First-principles data

Within rev-vdW-DF2, the band of the rock of GeH3 bonded to Ge (2 modes per cell) at the reacting site after the step GeH4(g) → GeH3* + H* (at the two atoms of one dimer (bare Ge and bare Ge)) on pristine Ge(001)(2×1) (2.6 nm² cell) (remark: not checked against measurements; the product may have lower forms) is found to have an IR band intensity per simulation cell (electric field along the surface normal) of 0.8 km/mol.

Within r2SCAN + a Boltzmann size-effect model, MoPt2-type Pt2W ((001) top surface, current along [100], single crystal with fully diffuse surfaces) (remark: not checked against measurements; its bulk resistivity comes from a calculation that missed its lab check) is found to have a square-wire resistivity at 295 K and 5 nm linewidth of 15.4 micro-ohm cm, a square-wire resistivity at 295 K and 10 nm linewidth of 12.1 micro-ohm cm and a square-wire resistivity at 295 K and 20 nm linewidth of 10.5 micro-ohm cm.

Within ωB97M-V//ωB97X-D3(BJ), the gas-phase oxidative addition IrCl(CO)3 + HI → IrHClI(CO)3 (remark: this method missed its lab check on transition metals' reaction enthalpies; the path may end in a higher isomer of the product) is found to have an enthalpy of reaction at 298 K of -72.6 kJ mol⁻¹, a Gibbs free energy change for the reaction at 100 °C and 1 bar of -15.4 kJ mol⁻¹, a Gibbs free energy change for the reaction at 200 °C and 1 bar of 0.4 kJ mol⁻¹, a Gibbs free energy change for the reaction at 300 °C and 1 bar of 16.1 kJ mol⁻¹ and a Gibbs free energy change for the reaction at 400 °C and 1 bar of 31.8 kJ mol⁻¹.

Within RPBE on rescaled r2SCAN geometries, a suspended (110)-oriented film, 0.47 nm in thickness, of TaN in Fm-3m, no. 225 (3 atomic layers, 300 K, current along [1-10]) (remark: not checked against measurements; functionals differ widely on its moments) is found to have a ballistic Landauer conductance per width of 7.51 G₀/nm, a G_ballistic/A of 1.24 ×10¹⁵ S/m², a ballistic conductance per area normalized to the bulk value of 0.765 and a conductivity relative to bulk at the same constant relaxation time of 0.514.